Calculated properties

r2SCAN meta-GGA predicts that In4Ge3 (R-3m, #166) has a ΔE_f of 0.13 eV per atom.

DFT-LDA predicts that Al4CuTa5 (P4/mmm, #123) (remark: doubtful: it includes the strain energy of another functional's geometry) has a ΔE_f of -0.15 eV per atom.

DFT (PBEsol) gives Hg2Cd3SeTe4 (R3m, #160) a ΔE_f of -0.30 eV per atom.

SevenNet-l3i5 (machine-learned potential) gives AgTa4 (I4/m, #87) (remark: doubtful: it relaxed to a cell whose proportions differ from the given one's by over 8%) a ΔE_f of 0.21 eV per atom.

MACE-MPA-0 (machine-learned potential) predicts that AgInSe2 (silver indium selenide) (Ama2, #40) has a ΔE_f of -0.40 eV per atom. Experiment gives AgInSe2 (I-42d) a formation enthalpy of -241.8 kJ/mol.

r2SCAN meta-GGA gives Mg10SeSTe8 (C222) (remark: doubtful: it includes the strain energy of another functional's geometry) a ΔE_f of -1.14 eV per atom.

vdW-DF-cx predicts that KOsF6 (potassium hexafluoroosmate(V)) (R-3, #148) (remark: doubtful: it includes the strain energy of another functional's geometry) has a ΔE_f of -2.32 eV per atom.

r2SCAN meta-GGA gives Mo3C2 (Cmcm, #63) a ΔE_f of -0.07 eV per atom. Experiment gives Mo3C2 (phase not stated) a formation enthalpy of -64 kJ/mol.

SevenNet-0+D3(BJ) (machine-learned potential) predicts that SeOCl2 (Pca2_1, #29) has a ΔE_f of -0.63 eV per atom.

r2SCAN meta-GGA predicts that Cs4Se2TeS3 (Cc, #9) (P1-type order, 62% pairs of dissimilar atoms) (remark: doubtful: a label or description may not fit the structure that was computed) has a ΔE_f of -0.97 eV per atom.

r2SCAN meta-GGA gives SnZnY (P6_3/mmc, #194) a ΔE_f of -0.70 eV per atom.

MS0 gives SnFeLaSrO6 (Pc, #7) (remark: not the ground state; doubtful: it includes the strain energy of another functional's geometry) a ΔE_f of -2.53 eV per atom.

HSE06 hybrid DFT predicts that LiGeBiTe3 (P3m1, #156) has a ΔE_f of -0.39 eV per atom.

RPA@r2SCAN gives FePdN2 (I-42d) a ΔE_f of 0.54 eV per atom.

r2SCAN meta-GGA gives Hf2V3Os (R-3m) a ΔE_f of -0.40 eV per atom.

r2SCAN+SOC predicts that Mo2ZrC2 (Immm, #71) has a ΔE_f of -0.45 eV per atom.